Q: What does rev-vdW-DF2 give for Ni/Si-terminated NiSi(111) with one Ni atom 0.3 Å below the surface replaced by Sn (indexed with b < a < c, Sn off-site after relaxation) (remark: metastable, as the impurity lies lower away from the site)?
A: The height of the tin atom over the uppermost atoms of the pristine surface is 1.46 Å, the Sn off-centering distance is 1.79 Å, the nearest-neighbor Sn–Si distance is 2.77 Å, the nearest-neighbor Sn–Ni distance is 2.99 Å, the partial charge on Sn from Bader analysis is 0.34 e and the maximum relaxation distance of any host atom is 0.43 Å.

Q: What does rev-vdW-DF2 give for substitutional Sn at a lattice site 2.0 Å below the ferromagnetic Ni(111) surface?
A: The height of the tin atom over the uppermost atoms of the pristine surface is -1.90 Å, the Sn off-centering distance is 0.09 Å, the nearest-neighbor Sn–Ni distance is 2.52 Å, the partial charge on Sn from Bader analysis is 0.64 e, the change in the slab's magnetic moment is -3.0 μB and the maximum relaxation distance of any host atom is 0.19 Å.

Task: estimate the rev-vdW-DF2 result for Sn in place of one Al atom in the top plane of the Al/Ni-terminated NiAl(110) surface.
Answer: height of the tin atom over the uppermost atoms of the pristine surface 0.45 Å, Sn off-centering distance 0.45 Å, nearest-neighbor Sn–Ni distance 2.61 Å, nearest-neighbor Sn–Al distance 2.96 Å, partial charge on Sn from Bader analysis 0.18 e and maximum relaxation distance of any host atom 0.06 Å